Calculated properties

Crystal; Symmetry; Functional; Result
TiPd4Ni3Ge4; P-42m; HISS; magnetic moment per atom 0.24 μB per atom
tetragonal Ti₂WRu; #123; MACE-MPA-0 (machine-learned potential); "C44 67.10 GPa; Poisson's ratio from the Hill-averaged bulk and shear moduli 0.315; longitudinal sound speed in the polycrystalline material 5.207 km/s; transverse acoustic velocity vT in polycrystalline form 2.707 km/s; Debye temperature ΘD from the average sound velocity 363.7 K"